| Formula | Space group | Case | Theory | Remark | Result |
|---|---|---|---|---|---|
| the second intermediate in the aqueous cleavage of the W-O bond of WO2(OH)-OWO2OH (a cluster model of WO3) by HF2⁻ | - | 3 further explicit waters, etchant at 1 mol/L, a path on which the metal first binds the new group; at this point: with the bond whole and a new group other than water on the metal | ωB97M-V/SMD//B3LYP-D4 | - | W-O Wiberg bond order (bond to the leaving group) 0.70; intrinsic atomic orbital charge on the central W 2.15 e; intrinsic atomic orbital charge on the leaving O -0.84 e |
| zinc-blende ZnSe | F-43m | Zn-site B, defects of charge +1 at 1 × 10²⁰ cm⁻³, no scattering by free electrons or holes | r2SCAN + T-matrix and Boltzmann transport | this method missed its lab check on dopants that give free carriers; the defect's scattering is probably a little low | mean phonon-defect scattering rate (0.5 THz) 0.034 ns⁻¹; mean phonon-defect scattering rate (1 THz) 0.80 ns⁻¹; mean phonon-defect scattering rate (1.5 THz) 7.6 ns⁻¹; mean phonon-defect scattering rate (2 THz) 31 ns⁻¹; mean phonon-defect scattering rate (3 THz) 73 ns⁻¹ |